Formula, Symmetry, Method, Formation enthalpy [eV/atom]
YBe3, R-3m, r2SCAN meta-GGA, 0.0